When K2Np2O7 (phase not stated) is measured, the formation enthalpy is -2932 kJ/mol (298.15 K). r2SCAN+U predicts that K2Np2O7 (potassium neptunium oxide) (Imma, no. 74) has a formation energy of -2.82 eV/atom.
r2SCAN predicts that AgIn3 (P4/mmm) has a resistivity times mean free path along worst axis of 12.5 ×10⁻¹⁶ Ω m².
r2SCAN gives intermetallic AgGaSn (P4/nmm, no. 129) a colour CIELAB (L*) of 92, a colour CIELAB (a*) of -1, a colour CIELAB (b*) of 0.00 and a colour CIELAB (C*) of 1.
r2SCAN+rVV10 gives Cs3Br2Cl (Immm) a mean Bader basin volume (Cs) of 40.7 Å³, a mean Bader basin volume (Br) of 47.9 Å³ and a mean Bader basin volume (Cl) of 40.9 Å³.